Computed values

compound  symmetry  case  functional  remark  result
LiCu2BiS4 (lithium copper bismuth sulfide)  I-42m  -0.75% biaxial strain parallel to (001)  PBEsol  -  average DOS within approximately ±0.2 eV of the Fermi level 0.464 states/eV per atom; strain energy 0.396 meV/atom; average in-plane stress (tensile positive) -0.372 GPa
intermetallic Zr2AuCu  Cmmm  -  r²SCAN+rVV10  -  average DOS within approximately ±0.2 eV of the Fermi level 0.888 states/eV per atom; Fermi velocity averaged over the Fermi surface 5.278 10⁵ m/s
WTi2MoC4 (tungsten titanium molybdenum carbide)  R3m  -  r2SCAN  -  average DOS within approximately ±0.2 eV of the Fermi level 0.340 states/eV per atom
intermetallic Sc2AuIn  P4/mmm  at p = 0.5 GPa  SCAN  -  average DOS within approximately ±0.2 eV of the Fermi level 0.609 states/eV per atom
YC (yttrium carbide)  R-3m  constrained to the YB lattice  HSE06  -  average DOS within approximately ±0.2 eV of the Fermi level 0.434 states/eV per atom; Fermi velocity averaged over the Fermi surface 4.862 10⁵ m/s
intermetallic NbWMo4  Cmmm  -  AM05  -  average DOS within approximately ±0.2 eV of the Fermi level 0.501 states/eV per atom
intermetallic CuZn6  Fm-3m  -  rSCAN  -  average DOS within approximately ±0.2 eV of the Fermi level 0.296 states/eV per atom
intermetallic Y5Ag  P4/mmm  -  SCAN  -  average DOS within approximately ±0.2 eV of the Fermi level 1.536 states/eV per atom
WPt5  P-62m  at 4.5 GPa  HSE12s  -  average DOS within approximately ±0.2 eV of the Fermi level 0.804 states/eV per atom
Mo3GeSi2  P4/mmm  -  HSE06  -  average DOS within approximately ±0.2 eV of the Fermi level 0.862 states/eV per atom
Sn2Si3C4Ge  P3m1  +1% strain applied along the [11-20] axis  LDA+SOC  -  average DOS within approximately ±0.2 eV of the Fermi level 0.103 states/eV per atom
Pd4S (palladium sulfide)  P-42_1c  -1% strain applied along the [110] axis  r²SCAN+D3(BJ)  -  average DOS within approximately ±0.2 eV of the Fermi level 0.484 states/eV per atom; strain energy 0.621 meV/atom; uniaxial stress σ (positive in tension) -1.354 GPa
Sc2ZrSe4 (scandium zirconium selenide)  Cmmm  -  LDA  -  average DOS within approximately ±0.2 eV of the Fermi level 0.504 states/eV per atom
intermetallic HfMoPt4  Pmmm  -  r²SCAN-L  -  average DOS within approximately ±0.2 eV of the Fermi level 0.567 states/eV per atom
Ba2CaAl  P4/mmm  on the lattice of Sr2CaAl  WC  -  average DOS within approximately ±0.2 eV of the Fermi level 0.881 states/eV per atom
intermetallic CoAu3  P4/mmm  -  r2SCAN  not the ground state  average DOS within approximately ±0.2 eV of the Fermi level 0.340 states/eV per atom; near-E_F spin polarization -18.72 %; maximum spin magnetic moment on a single atom 2.175 μ_B
intermetallic YCo4Ga  F-43m  -  PBEsol  -  average DOS within approximately ±0.2 eV of the Fermi level 1.361 states/eV per atom; near-E_F spin polarization -58.04 %; G_Hill 30.52 GPa; aggregate Young's modulus Y (VRH) 85.70 GPa; elastic constant C11 177.2 GPa; elastic constant C12 134.6 GPa
intermetallic ScNb3Zr2  P-62m  constrained to the ScHf3Zr2 lattice  r2SCAN  -  average DOS within approximately ±0.2 eV of the Fermi level 1.239 states/eV per atom
Sc3ZnC (scandium zinc carbide)  P6_3/m  constrained to the Sc3ZnO lattice  PBEsol+U  -  average DOS within approximately ±0.2 eV of the Fermi level 0.708 states/eV per atom
intermetallic NbCoGa2  P4/mmm  -3% strain along the [100] axis, no transverse cell relaxation  r²SCAN+rVV10  -  average DOS within approximately ±0.2 eV of the Fermi level 0.396 states/eV per atom; Fermi velocity averaged over the Fermi surface 4.971 10⁵ m/s; near-E_F spin polarization 1.33 %; maximum spin magnetic moment on a single atom 0.754 μ_B
intermetallic Mg3Pd4In2  P-3m1  -  BEEF-vdW  -  average DOS within approximately ±0.2 eV of the Fermi level 0.376 states/eV per atom
yuanjiangite (SnAu)  -  -  WC  -  average DOS within approximately ±0.2 eV of the Fermi level 0.329 states/eV per atom; Fermi velocity averaged over the Fermi surface 11.47 10⁵ m/s
Y2Ga2Se (yttrium gallium selenide)  R-3m  -  HSE06  -  average DOS within approximately ±0.2 eV of the Fermi level 0.182 states/eV per atom
Ga3Al2N4P  R3m  -  HSE12  -  average DOS within approximately ±0.2 eV of the Fermi level 0.032 states/eV per atom